Simulation summary

r2SCAN+rVV10 predicts that HfCl4 on the (111) face of fluorinated bixbyite Y2O3 with 3.1 bridging F/nm² (undissociated, 0.52 molecules/nm²) (remark: partly dissociated, with a bond stretched by over 18%) has a min. d(Cl–Y), adsorbate Cl to surface Y of 2.77 angstrom, a min. d(Hf–O), adsorbate Hf to surface O of 2.04 angstrom and a largest change in d(Hf–Cl) from the free to the adsorbed molecule of 0.483 angstrom.